Calculated properties

Compound  Symmetry  Case  Method  Remark  Result
ordered SiSbTe0.5S2.5  #1  -  rev-vdW-DF2  doubtful  average electron effective mass 0.23 mₑ
GeNi2SbZr2  #43  Ta_Zr defect, 1 out of 8  r²SCAN+rVV10+SOC  doubtful: it includes the strain energy of another functional's geometry  substitution energy 2.16 eV
AlC3Ga2Mn3Sc6  #12  -  PET-OMat-S (machine-learned potential)  -  formation energy -0.52 eV atom⁻¹
ClLiO2  #138  ultrathin sheet, 3-layer  rev-vdW-DF2  -  IP 4.99 eV
Sr2Pd4P3  I-4m2  (100) surface, 4.2 Å film  HISS  -  calculated bandgap 0.00 eV
ordered In0.375Ga0.375Al0.25As  #160  neutral Al_In defect (site 1 of 3), pure-element reservoirs, 64-atom supercell  DFT-PBEsol  -  E_f -0.60 eV
Pt2Si  #157  Sc_Pt defect (4-fold site), 1 out of 18  DFT-PBEsol  -  a-axis lattice constant 6.644 angstrom; c lattice constant 3.417 angstrom; average bond length at the dopant site (4 nearest neighbors) 2.684 angstrom; per-atom volume change ΔV/V0 1.337 %
Ag2Ga2S3Te  C2  Pb substituting for Ga, 1 in 8  DFT-PBEsol  doubtful: the moment doesn't fit the electron count, so bands are partly filled on this k-mesh  calculated largest gap near EF 0.621 eV; calculated electronic gap between occupied and empty levels 0.000 eV